Computed values

[r2SCAN meta-GGA] MoP2 (C2/m), uniaxial strain ε = +2.4% along [001]: longest Mo bond length in the first coordination shell = 3.153 Å, mean ε_trans = -0.597 %
[r2SCAN meta-GGA] AlMo5 (Cmmm): longest Mo bond length in the first coordination shell = 3.276 Å
[r2SCAN+D3(BJ)] TiMo3Se5Te3 (Cm), +0.75% biaxial strain in the (100) plane: longest Mo bond length in the first coordination shell = 2.787 Å, lattice strain perpendicular to the (100) planes = -0.403 %
[DFT (PBEsol)] Mo2Ag3Co3 (Amm2), uniaxial strain ε = -1.5% along [010]: longest Mo bond length in the first coordination shell = 2.860 Å, mean ε_trans = 0.559 %
[r2SCAN meta-GGA] MoOs3 (Pmmn): longest Mo bond length in the first coordination shell = 2.772 Å
[r2SCAN meta-GGA] W2Mo (Cmcm), ε_biax = +0.8% in the (001) plane: longest Mo bond length in the first coordination shell = 2.763 Å, lattice strain perpendicular to the (001) planes = -0.682 %
[r2SCAN meta-GGA] MoCoGe (Pnma), under 6 GPa: longest Mo bond length in the first coordination shell = 2.834 Å, volumetric strain = -2.416 %
[r2SCAN meta-GGA] Mo3CAs (Cmcm), ε_biax = +1% in the (001) plane: longest Mo bond length in the first coordination shell = 2.135 Å, lattice strain perpendicular to the (001) planes = -0.800 %
[r2SCAN meta-GGA] TiNb2Mo3 (Cmmm), +1.5% biaxial strain in the (010) plane: longest Mo bond length in the first coordination shell = 2.811 Å, lattice strain perpendicular to the (010) planes = -2.055 %
[r2SCAN meta-GGA] NbWMo (C2/m), under 16 GPa: longest Mo bond length in the first coordination shell = 2.734 Å, volumetric strain = -5.460 %
[r2SCAN meta-GGA] Nb2Mo5 (C2/m), ε_biax = +3% in the (001) plane: longest Mo bond length in the first coordination shell = 2.868 Å, lattice strain perpendicular to the (001) planes = -2.227 %
[r2SCAN meta-GGA] Fe9Mo3Co2 (Amm2) (remark: doubtful): longest Mo bond length in the first coordination shell = 2.937 Å